{"formula": "interstitial oxygen near the interface between amorphous HfO2 and the underlying amorphous SiO2", "case": "2.2 Å into the amorphous SiO2 from interface 2, bonded to 1 O + 1 Si at charge 0, bonded to 1 Hf + 1 Si at charge -2", "xc": "DFT-r2SCAN", "remark": "one site in one model; includes a wider rearrangement of the stack; not converged with the cell's size; the same calculation in HSE06 missed its lab check", "0/-2 CTL referenced to the VBM of amorphous HfO2 [eV]": 0.63}
{"formula": "an O vacancy near the interface of amorphous HfO2 on amorphous Al2O3", "case": "3.1 Å into the amorphous Al2O3 from interface 2, at a site bonded to 3 Al", "xc": "TASK", "remark": "one site in one model; the defect moves or rebonds away from this site; not converged with the cell's size; a lower structure may be missing; the same calculation in HSE06 missed its lab check", "+2/0 CTL referenced to the VBM of amorphous HfO2 [eV]": 3.62}